With N12-SX, we obtain for a (010)-oriented monoclinic Cs2SnZn2Te4 surface (space group C2/m) (4.5 Å thick) an electron affinity of 2.37 eV.
Calculations on the (110) surface of Ti3Co2Cu (space group P4/mmm) (8.3 Å film) with DFT (PBEsol) yield a calculated band gap of 0.00 eV.
With vdW-DF, we obtain for P incorporated on the vanadium sublattice in rutile VO2 (space group P42/mnm) (1-in-8 replacement) a density of states within about 0.4 eV of the Fermi level of 0.408 states/eV per atom, a spin polarisation near the Fermi level of 90.95 %, a net spin moment of the cell of 8 μB and a largest spin moment on one atom of 1.172 μB.
Calculations on a (110)-oriented cubic TiVRuSn surface (space group F-43m) (4.4 Å thick) with HSE12s (remark: doubtful: it includes the strain energy of another functional's geometry) yield a surface energy of 2.02 J/m².